SrSn3S4 (space group Pm) by r²SCAN => net magnetic moment μ 0.00 μ_B/atom
Sc2SiSe (space group Cmcm) by r2SCAN+rVV10 => net magnetic moment μ 0.00 μ_B/atom
LaNiAs2 (space group P4/nmm) by r2SCAN+rVV10 => net magnetic moment μ 0.00 μ_B/atom
Ti5CuBi3 (space group P6_3/mcm) by r²SCAN => net magnetic moment μ 0.00 μ_B/atom
Zn2SiO5 (space group Imm2) by r2SCAN+rVV10 => net magnetic moment μ 0.00 μ_B/atom
Fe2Ni5Al (space group P4/mmm) by r²SCAN => net magnetic moment μ 1.02 μ_B/atom
nickelskutterudite (NiAs3) (space group Im-3) by r2SCAN+rVV10 => net magnetic moment μ 0.00 μ_B/atom
K2P2S6 (space group Immm) by r2SCAN+rVV10 => net magnetic moment μ 0.00 μ_B/atom
AgCd2InSe4 (space group I-42m) by r2SCAN+rVV10 => net magnetic moment μ 0.00 μ_B/atom
PbSnSe2 (space group R-3m) by r²SCAN => net magnetic moment μ 0.00 μ_B/atom
euclase (BeAlSiO4(OH)) by r²SCAN => net magnetic moment μ 0.00 μ_B/atom
K2LiFeO3 (space group Cmme) by r²SCAN => net magnetic moment μ 0.00 μ_B/atom
HfZr5N6 (space group P6_3/mcm) by GGA-PBEsol => net magnetic moment μ 0.00 μ_B/atom
LaCdTl (space group P6_3/mmc) by r²SCAN => net magnetic moment μ 0.10 μ_B/atom
double perovskite Ca2FeWO6 (space group P21/c) by r2SCAN+U => net magnetic moment μ 0.00 μ_B/atom
Rb2Te2 (space group Pbam) by r2SCAN+rVV10 => net magnetic moment μ 0.00 μ_B/atom
Ti3Mn (space group Fm-3m) by r²SCAN => net magnetic moment μ 0.32 μ_B/atom
B3 beryllium telluride by r²SCAN => net magnetic moment μ 0.00 μ_B/atom
Ca2FeIrO6 double perovskite by r2SCANh (remark: the magnetic order is undecided) => net magnetic moment μ 0.00 μ_B/atom
Sr2HfRuO6 (space group I4/m) by r²SCAN => net magnetic moment μ 0.20 μ_B/atom
Ti2O(PO4)2·2H2O (space group P-1) by r²SCAN => net magnetic moment μ 0.00 μ_B/atom
CF-type calcium monoaluminate by r2SCAN+rVV10 => net magnetic moment μ 0.00 μ_B/atom
Heusler ScAg2In by r2SCAN+rVV10 => net magnetic moment μ 0.00 μ_B/atom
LiCr2Mo3O12 (space group P-1) by r2SCAN+U => net magnetic moment μ 0.00 μ_B/atom
Li2ZrS3 (space group C2/m) by r²SCAN => net magnetic moment μ 0.00 μ_B/atom
Dy3NiSi2 (space group Pnma) by r²SCAN (remark: 4f moments left out; the magnetic order is undecided) => net magnetic moment μ 0.14 μ_B/atom
LiV(HPO4)2 (space group P2_12_12) by r2SCAN+U+rVV10 (remark: the magnetic order is undecided) => net magnetic moment μ 0.14 μ_B/atom
yttrium hexaboride (space group Pm-3m) by r²SCAN => net magnetic moment μ 0.00 μ_B/atom
ordered Na0.8Li0.2F (space group Immm) by r²SCAN => net magnetic moment μ 0.00 μ_B/atom
Mg2GaSbN4 (space group Pmn2_1) by r²SCAN => net magnetic moment μ 0.00 μ_B/atom
BaBe(PO4)F (space group Cc) by r2SCAN0 => net magnetic moment μ 0.00 μ_B/atom
AlGeTe3 (space group P-31m) by r2SCAN+rVV10 => net magnetic moment μ 0.00 μ_B/atom